DFT results

At the WC level, a (0001)-oriented alpha-zirconium surface (space group No. 194) (15.4 Å thick layer) (remark: doubtful: it includes the strain energy of another functional's geometry) shows a surface energy per unit area of 1.76 J/m^2. In the lab, Zr (α (hcp), P63/mmc) shows a mean surface energy of 1.9 J/m². At the PET-OMat-S (machine-learned potential) level, a (111)-oriented cubic cobalt metal surface (space group No. 225) (8.0 Å thick layer) shows a surface energy per unit area of 2.06 J/m^2. Experimentally, Co (Fm-3m) has a mean surface energy of 2.282 J/m² (high temperature, near melting point). According to DFT-PBE, a (100)-oriented orthorhombic Ge2NiPt surface (space group No. 31) (7.3 Å thick layer) has a surface energy per unit area of 1.22 J/m^2. According to DFT-PBEsol, a (010)-oriented monoclinic C4Ta2TiV surface (space group No. 12) (4.6 Å thick layer) has a surface energy per unit area of 3.80 J/m^2. According to PET-OMAD-S (machine-learned potential), a (110)-oriented zinc-blende aluminium antimonide surface (13.1 Å thick layer) has a surface energy per unit area of 0.61 J/m^2. At the DFT-PBE level, a (100)-oriented monoclinic magnesium metasilicate surface (space group No. 12) (15.6 Å thick layer) shows a surface energy per unit area of 0.92 J/m^2. At the PET-OMat-S (machine-learned potential) level, the (11-20) surface of Cd2SeTe (space group P3m1) (4.4 Å film) shows a surface energy per unit area of 0.15 J/m^2. At the r2SCAN+D3(BJ)-ATM level, the (010) surface of NbVO5 (space group Cm) (3.7 Å film) shows a surface energy per unit area of 0.66 J/m^2. According to DFT (LDA), a (11-20)-oriented rhombohedral ordered Ga0.5Sc0.5N surface (space group No. 160) (8.3 Å thick layer) (remark: doubtful: it includes the strain energy of another functional's geometry) has a surface energy per unit area of 1.70 J/m^2. At the PET-OMAD-S (machine-learned potential) level, the (11-20) surface of TiTaSi2 (space group P-6m2) (4.4 Å film) shows a surface energy per unit area of 1.98 J/m^2. According to DFT (LDA), a (100)-oriented monoclinic AlCu3In2O6 surface (space group No. 12) (14.3 Å thick layer) (remark: doubtful: it includes the strain energy of another functional's geometry) has a surface energy per unit area of 2.10 J/m^2. At the PBE+rVV10L level, a (010)-oriented orthorhombic TiW surface (space group No. 65) (13.7 Å thick layer) (remark: doubtful: it includes the strain energy of another functional's geometry) shows a surface energy per unit area of 2.74 J/m^2. At the PET-OMat-S (machine-learned potential) level, a (110)-oriented cubic MoNiSi surface (space group No. 216) (9.9 Å thick layer) shows a surface energy per unit area of 1.62 J/m^2. According to DFT (LDA), a (001)-oriented B20 manganese silicide surface (8.9 Å thick layer) (remark: doubtful: it includes the strain energy of another functional's geometry) has a surface energy per unit area of 2.76 J/m^2. According to DFT-PBE, the (110) surface of Rh (space group Fm-3m) (13.4 Å film) (remark: doubtful: it includes the strain energy of another functional's geometry) has a surface energy per unit area of 2.52 J/m^2. At the DFT-r2SCAN level, a (11-20)-oriented AlB2-type zirconium boride surface (7.8 Å thick layer) (remark: doubtful: it includes the strain energy of another functional's geometry) shows a surface energy per unit area of 3.51 J/m^2.